First-principles data

## Pca2_1 HfO2 (111) slab in vacuum (5 cation layers), polar axis along c, 3 NH3 adsorbed on each surface per 45 Å² cell
one-shot HSE06 on r²SCAN+rVV10 orbitals and geometries results
remark: not checked against measurements; the lowest empty level may be a vacuum state; sensitive to the arrangement of H; the k-mesh can miss a band edge
electron affinity E_vac − EC on the side with positive bound polarization charge: 0.66 eV
electron affinity (negative polarization face): 2.25 eV
computed VBM–CBM gap (counting any surface states): 2.89 eV

## gallium-doped ZrO2 in the polar Pca2_1 phase, Ga on 6.25% of cation sites with compensating V_O on 1.56% of O sites, biaxially strained (-1%) (001) film, one Zr30Ga2O63 special quasi-random supercell, monodomain state, direction 1 the long axis and direction 3 the polar axis, with P measured from fluorite
DFT (r2SCAN) results
remark: not checked against measurements
d33,f (clamped film, out-of-plane): -1.91 pm/V

## gas-phase reaction Si(CH3)3(N(CH3)2) + cyclo[CH2SiH2CH2SiH2] → Si(CH3)3(CH2SiH2CH2SiH2N(CH3)2), second reactant: a molecular model of a carbosilane ring of two Si; surface modeled: a low-k organosilicate
ωB97X-D3(BJ) results
r(Si–N) of the reacting bond in the first reactant: 1.74 Å
Mayer's bond order for the reacting silicon-nitrogen bond in the first-listed reactant: 1.07
Hirshfeld partial charge on the Si atom of the first reactant: 0.41 e
length of the reacting Si–C bond in the second reactant: 1.89 Å
Mayer bond order of the reacting Si-C bond in the second reactant: 1.03
Hirshfeld charge of the reacting Si atom in the second reactant: 0.34 e

## α-cristobalite SiO2(101) with 4.9 single silanols per nm², band of the Si-O stretch of O bonded to Hf and Si (mixed with the antisymmetric Hf-O stretch of O bonded to Hf and Si; the lower in wavenumber of 2 such; one mode per cell) at the reacting site after the step Hf-O-H* + SiCl4 → Hf-O-SiCl3* + HCl (earlier: HfCl4 binds at O-H and loses Cl as HCl, then H2O replaces the grafted group's Cl with OH, releasing HCl (three times)), 1.6 nm² cell
rev-vdW-DF2 results
remark: not checked against measurements; the product may have lower forms
out-of-plane IR intensity per cell: 250 km/mol